First-principles data

K$_2$Ni(H$_2$P$_2$O$_7$)$_2$·2H$_2$O (P-1) was studied in r2SCAN+U, where its on-site magnetic moment m_Ni equals 1.75 Bohr magnetons.

Within r2SCAN+rVV10, SnIrSe$_4$ (C2/m) is found to have a computed band gap E$_g$ of 0.00 eV.

C$_{14}$H$_{12}$N$_4$PbS$_2$ (Pc) was studied in r2SCAN+rVV10, where its ΔE(VB1–VB2) equals 0.00 eV.

Ba$_3$FeO$_4$ (R-3c) was studied in r2SCAN+U, where its heat of formation equals -2.57 eV/atom.

Ag$_2$VF$_6$ (P4$_2$/mnm) was studied in r2SCAN+U shifted to the HSE06 gap, where its ordinary index n$_o$ at 589 nm (E ⊥ c) equals 1.78 and its c-axis refractive index at 589 nm equals 1.72.

Within DFT (r2SCAN), Ti$_3$AuGa$_2$ (P4/mmm) is found to have a magnetic moment per atom of 0.00 μB per atom.

Within r2SCAN shifted to the HSE06 gap, mullite-type Al$_5$O$_6$(BO$_3$) is found to have a long-wavelength index of refraction of 1.58, an electronic contribution to the dielectric constant of 2.49, a n at 589 nm of 1.59, a birefringence in the long-wavelength limit of 0.014, a refractive-index anisotropy at 589 nm of 0.014 and an Abbe number of 82.

K$_3$Cm(AsO$_4$)$_2$ (P2$_1$/m) was studied in DFT (r2SCAN), where its valence-band separation E$_{v1}$ − E$_{v2}$ within the VBM spin channel equals 0.05 eV.

Within DFT (r2SCAN), the 193Ir Mössbauer spectrum of IrZn (P-6m2) is found to have an isomer shift (IS) at the Ir site relative to Ir metal of -0.42 mm/s.

CsLiUSe$_3$ (Cmcm) was studied in r2SCAN+rVV10, where its m$_e$* equals 7.50 mₑ.

vanadyl phosphate (VO(PO$_4$)) (P4$_2$/mbc) was studied in DFT (r2SCAN), where its ρ equals 3.01 g cm⁻³.

Within DFT (r2SCAN), calcium dialuminate (CaAl$_4$O$_7$) (Pmn2$_1$) (remark: elastically unstable) is found to have a C11 of 120 GPa, a C12 of 23.6 GPa, a C13 of 5.2 GPa, a C22 of 103 GPa, a C23 of 1.4 GPa and a C33 of 99.1 GPa.

HfZrC (C2/m) was studied in DFT (r2SCAN), where its ⟨q$_{Bader}$⟩(Hf) equals 0.97 e, its ⟨q$_{Bader}$⟩(Zr) equals 1.28 e and its ⟨q$_{Bader}$⟩(C) equals -2.24 e.

Within DFT (r2SCAN), BaZnIn$_6$ (P4/mmm) is found to have a heat of formation of -0.32 eV/atom.

Pt$_4$Sn (I4/m) was studied in DFT (r2SCAN), where its closest Pt–Pt contact distance equals 2.77 Å and its first-neighbor distance r(Pt–Sn) equals 2.81 Å.

Within DFT (r2SCAN), TaNi$_9$Sb$_2$ (P4/mmm) is found to have a Sb 5p electron count per atom (filled states) of 3.6 and a centre of gravity of the occupied Sb 5p states with respect to the Fermi energy of -5.39 eV.